crystal; space group; theory; remark; ΔHf [eV per atom]; measured
TaGaBa₄O₈; Cmmm; r2SCAN meta-GGA; -; -3.02; -
SnMo₂WSe₈; P3m1; vdW-DF2; -; -0.32; -
Zr₄HfC₄P; I4/mmm; SevenNet-l3i5 (machine-learned potential); -; -0.89; -
Pd₂GeS₆; C2/m; RPA@r2SCAN; -; -0.34; -
C₂H₉N₄O₄P; Cc; DFT-LDA; doubtful: it includes the strain energy of another functional's geometry; -1.00; -
Hg2ZnTe3; P-3m1; r2SCAN meta-GGA; -; -0.10; -
MoPd7; P-6m2; HSE06 hybrid DFT; -; -0.06; -
V₂TaC₂; Immm; HSE06 hybrid DFT; -; -0.71; -
CuAu-I-type PdMn; -; rSCAN; doubtful: it includes the strain energy of another functional's geometry; -0.52; -
Hg₃BeTeS₃; Amm2; HSE06 hybrid DFT; -; -0.35; -
Pt₂HfSSe₅; P3m1; PET-OMat-S (machine-learned potential); doubtful: it includes the strain energy of another functional's geometry; -0.69; -
Ni₃PtGe₂; P4mm; DFT (PBEsol); -; -0.37; -
Rh₂YSi₂; I4/mmm; r2SCAN meta-GGA; -; -1.20; -
Ni2AuSn2; P3m1; PET-OMat-S (machine-learned potential); -; -0.20; -
WNi7; Fm-3m; OFR2; doubtful: it includes the strain energy of another functional's geometry; 0.02; -
Te₂SbAsCl₂; Cm; DFT-LDA; doubtful: it includes the strain energy of another functional's geometry; -0.50; -
LaB6; Pm-3m; DFT-LDA; -; -0.57; formation enthalpy -400 kJ/mol, or -0.592 eV/atom (cubic hexaboride)
PbGeSeO₆; P312; HSE06 hybrid DFT; -; -1.13; -
NiNbSi; Imm2; DFT (PBEsol); -; -0.73; -
ZnPo; F-43m; DFT-LDA; -; 0.01; -
AlLi₇; P1̄; r2SCAN meta-GGA; -; -0.05; -
ZrHf₂GeO₈; I4̄2m; revTPSS; doubtful: it includes the strain energy of another functional's geometry; -3.06; -
Sn5C3Si2; Imm2; DFT (PBEsol); -; 0.92; -
Ni₂CoTa; Pmmn; MS-B86bl; doubtful: it includes the strain energy of another functional's geometry; -0.29; -